When Li2HF (space group R-3m) is calculated with HSE06, the calculated minimum direct energy gap is 6.40 eV.